Calculations on Sr2Mg4InGa3N8 (P2/m) with r2SCAN yield a G-modulus of 64 GPa and an elastic modulus (E) of 164 GPa.
With r2SCAN+rVV10, we obtain for (NO2)W2F13 (P-1) a G-modulus of 10 GPa and an elastic modulus (E) of 25 GPa.
Calculations on RuGaAl (P4/mmm) with r2SCAN yield a G-modulus of 120 GPa and an elastic modulus (E) of 295 GPa.
Calculations on TlAlSiO₄ (R3c) with r2SCAN yield a G-modulus of 26 GPa and an elastic modulus (E) of 61 GPa.
Calculations on Pb₃Cd₂O₈ (P4₃32) with r2SCAN yield a G-modulus of 22 GPa and an elastic modulus (E) of 60 GPa.
With r2SCAN, we obtain for Lu₃Sc₄MgIr₈ (Pmmm) a G-modulus of 81 GPa and an elastic modulus (E) of 209 GPa.
With r2SCAN, we obtain for K₄Mg₂TiNiAs₄ (I222) a G-modulus of 20 GPa and an elastic modulus (E) of 49 GPa.
With r2SCAN, we obtain for TlSbO₂ (C2/c) a G-modulus of 14 GPa and an elastic modulus (E) of 33 GPa.
Calculations on KCuS (Pnma) with r2SCAN+rVV10 yield a G-modulus of 4 GPa and an elastic modulus (E) of 12 GPa.
Calculations on Sc₄HO₂ (P4̄2m) with r2SCAN+rVV10 yield a G-modulus of 38 GPa and an elastic modulus (E) of 101 GPa.
With r2SCAN+rVV10, we obtain for RbVCl₆ (C2/c) a G-modulus of 10 GPa and an elastic modulus (E) of 25 GPa.
With r2SCAN, we obtain for Sc₁₅Ru₂₀In₄Ga (P1) a G-modulus of 71 GPa and an elastic modulus (E) of 185 GPa.